Simulation summary

DFT-PBE run on Li4C2PN3 (Amm2, #38), (110) facet, film thickness 8.0 Å finished: ionization energy = 4.89 eV
HSE06+D3(BJ) run on ordered Rb0.5K0.5H (R-3m, #166), (11-20) facet, film thickness 4.1 Å finished: ionization energy = 4.12 eV